Computed values

r2SCAN gives Y3Al5S12 (No. 230) a rms displacement along one axis at 0 K (Y) of 0.041 Å, a rms displacement along one axis at 0 K (Al) of 0.051 Å and a rms displacement along one axis at 0 K (S) of 0.050 Å.
r2SCAN+rVV10 gives Rb6I5 (C2/m) a rms displacement along one axis at 0 K (Rb) of 0.062 Å and a rms displacement along one axis at 0 K (I) of 0.056 Å.
r2SCAN gives cesium orthoarsenate (No. 62) a rms displacement along one axis at 0 K (Cs) of 0.048 Å, a rms displacement along one axis at 0 K (As) of 0.042 Å and a rms displacement along one axis at 0 K (O) of 0.076 Å.
r2SCAN predicts that scheelite-type barium molybdate has a rms displacement along one axis at 0 K (Ba) of 0.038 Å, a rms displacement along one axis at 0 K (Mo) of 0.038 Å and a rms displacement along one axis at 0 K (O) of 0.066 Å.
r2SCAN gives ordered ScSe0.2S0.8 (No. 166) a rms displacement along one axis at 0 K (Sc) of 0.050 Å, a rms displacement along one axis at 0 K (Se) of 0.040 Å and a rms displacement along one axis at 0 K (S) of 0.047 Å.
r2SCAN predicts that FeTeS (No. 31) has a rms displacement along one axis at 0 K (Fe) of 0.037 Å, a rms displacement along one axis at 0 K (Te) of 0.031 Å and a rms displacement along one axis at 0 K (S) of 0.044 Å.
r2SCAN predicts that LSO (lutetium orthosilicate) has a rms displacement along one axis at 0 K (Lu) of 0.030 Å, a rms displacement along one axis at 0 K (Si) of 0.039 Å and a rms displacement along one axis at 0 K (O) of 0.056 Å.
r2SCAN+rVV10 predicts that BaSrMgS3 (No. 62) has a rms displacement along one axis at 0 K (Ba) of 0.039 Å, a rms displacement along one axis at 0 K (Sr) of 0.044 Å, a rms displacement along one axis at 0 K (Mg) of 0.055 Å and a rms displacement along one axis at 0 K (S) of 0.055 Å.
r2SCAN gives LaPS (No. 62) a rms displacement along one axis at 0 K (La) of 0.034 Å, a rms displacement along one axis at 0 K (P) of 0.053 Å and a rms displacement along one axis at 0 K (S) of 0.050 Å.
r2SCAN+rVV10 gives LiBaSb (No. 194) a rms displacement along one axis at 0 K (Li) of 0.096 Å, a rms displacement along one axis at 0 K (Ba) of 0.042 Å and a rms displacement along one axis at 0 K (Sb) of 0.042 Å.
r2SCAN+U gives FeCrO3 (R-3) a rms displacement along one axis at 0 K (Fe) of 0.038 Å, a rms displacement along one axis at 0 K (Cr) of 0.035 Å and a rms displacement along one axis at 0 K (O) of 0.051 Å.
r2SCAN+U gives Ca2ScWO6 (No. 14) a rms displacement along one axis at 0 K (Ca) of 0.049 Å, a rms displacement along one axis at 0 K (Sc) of 0.039 Å, a rms displacement along one axis at 0 K (W) of 0.026 Å and a rms displacement along one axis at 0 K (O) of 0.057 Å.
r2SCAN gives SrLa2S2F4 (I4/mmm) a rms displacement along one axis at 0 K (Sr) of 0.039 Å, a rms displacement along one axis at 0 K (La) of 0.034 Å, a rms displacement along one axis at 0 K (S) of 0.051 Å and a rms displacement along one axis at 0 K (F) of 0.064 Å.
r2SCAN+U gives Co4Nb2O9 (P-3c1) a rms displacement along one axis at 0 K (Co) of 0.042 Å, a rms displacement along one axis at 0 K (Nb) of 0.034 Å and a rms displacement along one axis at 0 K (O) of 0.056 Å.
r2SCAN+rVV10 gives B2H6 (P21/c) a rms displacement along one axis at 0 K (B) of 0.101 Å and a rms displacement along one axis at 0 K (H) of 0.175 Å.
r2SCAN predicts that zirconium tin carbide MAX phase (No. 194) has a rms displacement along one axis at 0 K (Zr) of 0.033 Å, a rms displacement along one axis at 0 K (Sn) of 0.038 Å and a rms displacement along one axis at 0 K (C) of 0.054 Å.
r2SCAN+rVV10 gives AgInTeSe (No. 24) a rms displacement along one axis at 0 K (Ag) of 0.057 Å, a rms displacement along one axis at 0 K (In) of 0.045 Å, a rms displacement along one axis at 0 K (Te) of 0.044 Å and a rms displacement along one axis at 0 K (Se) of 0.048 Å.
r2SCAN+rVV10 gives Tl2PaBr6 (P21/c) a rms displacement along one axis at 0 K (Tl) of 0.052 Å, a rms displacement along one axis at 0 K (Pa) of 0.038 Å and a rms displacement along one axis at 0 K (Br) of 0.058 Å.
r2SCAN+rVV10 predicts that YAgP2Se6 (P-31c) has a rms displacement along one axis at 0 K (Ag) of 0.073 Å, a rms displacement along one axis at 0 K (Y) of 0.044 Å, a rms displacement along one axis at 0 K (P) of 0.048 Å and a rms displacement along one axis at 0 K (Se) of 0.048 Å.
r2SCAN+rVV10 gives Y2MgTe4 (No. 227) a rms displacement along one axis at 0 K (Y) of 0.044 Å, a rms displacement along one axis at 0 K (Mg) of 0.062 Å and a rms displacement along one axis at 0 K (Te) of 0.042 Å.
r2SCAN gives ordered Hf0.5Ti0.5O2 (No. 13) a rms displacement along one axis at 0 K (Hf) of 0.028 Å, a rms displacement along one axis at 0 K (Ti) of 0.037 Å and a rms displacement along one axis at 0 K (O) of 0.053 Å.
r2SCAN+rVV10 gives SrAs (No. 189) a rms displacement along one axis at 0 K (Sr) of 0.043 Å and a rms displacement along one axis at 0 K (As) of 0.045 Å.
r2SCAN gives MgZr(PO4)2·4H2O (No. 2) a rms displacement along one axis at 0 K (Mg) of 0.054 Å, a rms displacement along one axis at 0 K (Zr) of 0.034 Å, a rms displacement along one axis at 0 K (H) of 0.150 Å, a rms displacement along one axis at 0 K (P) of 0.040 Å and a rms displacement along one axis at 0 K (O) of 0.065 Å.
r2SCAN+rVV10 predicts that CsGdMnSe3 (No. 63) has a rms displacement along one axis at 0 K (Cs) of 0.050 Å, a rms displacement along one axis at 0 K (Gd) of 0.037 Å, a rms displacement along one axis at 0 K (Mn) of 0.049 Å and a rms displacement along one axis at 0 K (Se) of 0.045 Å.
r2SCAN predicts that InS (Pnnm) has a rms displacement along one axis at 0 K (In) of 0.043 Å and a rms displacement along one axis at 0 K (S) of 0.053 Å.
r2SCAN+rVV10 gives Ca3AlSb3 (No. 62) a rms displacement along one axis at 0 K (Ca) of 0.055 Å, a rms displacement along one axis at 0 K (Al) of 0.055 Å and a rms displacement along one axis at 0 K (Sb) of 0.040 Å.
r2SCAN gives octalithium stannate (No. 148) a rms displacement along one axis at 0 K (Li) of 0.081 Å, a rms displacement along one axis at 0 K (Sn) of 0.030 Å and a rms displacement along one axis at 0 K (O) of 0.056 Å.
r2SCAN gives TaSbO5 (No. 15) a rms displacement along one axis at 0 K (Ta) of 0.028 Å, a rms displacement along one axis at 0 K (Sb) of 0.027 Å and a rms displacement along one axis at 0 K (O) of 0.056 Å.
r2SCAN+U predicts that Mg3FeO4 (P21/m) has a rms displacement along one axis at 0 K (Mg) of 0.047 Å, a rms displacement along one axis at 0 K (Fe) of 0.041 Å and a rms displacement along one axis at 0 K (O) of 0.052 Å.
r2SCAN+rVV10 gives AgInSiSe4 (I-4) a rms displacement along one axis at 0 K (Ag) of 0.052 Å, a rms displacement along one axis at 0 K (In) of 0.043 Å, a rms displacement along one axis at 0 K (Si) of 0.049 Å and a rms displacement along one axis at 0 K (Se) of 0.045 Å.
r2SCAN gives TaFe2 (No. 194) a rms displacement along one axis at 0 K (Ta) of 0.030 Å and a rms displacement along one axis at 0 K (Fe) of 0.038 Å.
r2SCAN gives Ag2BeGeO4 (No. 82) a rms displacement along one axis at 0 K (Ag) of 0.048 Å, a rms displacement along one axis at 0 K (Be) of 0.060 Å, a rms displacement along one axis at 0 K (Ge) of 0.036 Å and a rms displacement along one axis at 0 K (O) of 0.058 Å.